Computed values

B2PSb [P3m1, trigonal] by PBE → cell volume per atom 15.0 A^3/atom